First-principles data

* Mg₂Al₂S₃Te₂ [P-3m1], external pressure of 4.5 GPa: r²SCAN+D3(BJ) (remark: without LO-TO splitting) maximum zone-center phonon frequency (no LO-TO splitting) 605 cm^-1